DFT results

In-Sc-Pt-Ga compound InScPt2Ga2 (P-3m1, No. 164); r²SCAN; cell volume per atom 17 Å³ per atom
Ta3WB3 (R3m), at 6 GPa; r²SCAN; cell volume per atom 13 Å³ per atom
Co2HfSi2 (I4/mmm), +2% uniaxial strain along [110]; PET-OMat-S (machine-learned potential); cell volume per atom 13 Å³ per atom
SnSi7C2Ge6 (R3m); GGA-PBEsol; cell volume per atom 19 Å³ per atom
HoOF (R-3m, No. 166); r²SCAN; cell volume per atom 13 Å³ per atom
Bi2Ge2O7 (Fd-3m, No. 227), under uniaxial strain of +2.4% in the [001] direction; r²SCAN; cell volume per atom 12 Å³ per atom
V-Mo-Cr compound VMo6Cr (Cmmm, No. 65); HSE; cell volume per atom 15 Å³ per atom
Ti-Nb-Ru-Al compound TiNb2Ru4Al (R-3m, No. 166), biaxially strained by -1% in the (0001) plane; SevenNet-0 (machine-learned potential); cell volume per atom 15 Å³ per atom